Formula; Space group; Case; Theory; Result
Pb₃CdS₂Se₂; R3̄m; (101̄0) surface, thickness t = 3.6 Å; PBEsol; work function 4.3 eV
CaGa₂SnO₆; R3̄; -; LDA; "G_VRH 64.26 GPa; modulus of elasticity (Hill average) 163.8 GPa; single-crystal elastic constant C11 297.0 GPa; single-crystal elastic constant C12 105.5 GPa; single-crystal elastic constant C13 52.47 GPa; single-crystal elastic constant C33 151.5 GPa"